DFT results

At the DD-r2SCAN level, the Cd-Cd pair (Cd_Ga–Cd_Ga) in gallium nitride (total magnetic moment 2 μB for q = 0 and 1 μB for q = -1) (remark: such values missed their lab check) shows a vertical emission energy if radiative (electron capture at charge 0) of 2.68 eV and a vertical photoionization energy (hole release from charge 0) of 1.01 eV.

At the r2SCAN ΔSCF on r2SCAN+rVV10 geometries level, an N atom (in C6H18N3Zr; bonded to 2 H and Zr; accepting an H bond from O) of the adsorbed product of the step O-Zr(NEtMe)3* + NH3 → O-Zr(NH2)(NEtMe)2* + HNEtMe (earlier: Zr(NEtMe)4 binds at O-H and loses NEtMe as HNEtMe) on α-cristobalite SiO2(101) slab with single (Q3) silanols at a coverage of 4.9 nm⁻² (θ = 0.61 nm⁻²) (remark: its lab check passed, but had no case like this; the product may have lower forms) shows a core-level N 1s binding energy (from the vacuum level of the adsorbate-free surface, calibrated to one measured line) of 403.34 eV.

At the r2SCAN meta-GGA level, dissolved Ge in Ni3Si (Pm-3m) (rich limits set by the pure elements or spontaneous vacancies, ignoring other compounds) (remark: this method missed its lab check; this route is in doubt) shows an equilibrium activation energy of diffusion by Ni vacancies, from its most stable site (Ni-rich) of 4.04 eV and an equilibrium activation energy of diffusion by Ni vacancies, from its most stable site (Si-rich) of 1.80 eV.

According to RPBE, Ti grain-boundary diffusion in fcc Ir along the Σ5 (210)[001] symmetric tilt boundary (remark: the same calculation in r2SCAN missed its lab check) has an energy of the substitutional Ti above the most stable state of Ti there of 0.00 eV, an energy of the pair of substitutional Ti and a vacancy on Ir sites above the most stable state of Ti there of 1.15 eV and an energy of the Ti interstitial or interstitialcy above the most stable state of Ti there of 1.52 eV.